Task: estimate the DFT (r2SCAN) result for Si: the Si(001) surface with 1 B and 2 Si added, structure a95fce.
Answer: energy relative to the starting structure -2.95 eV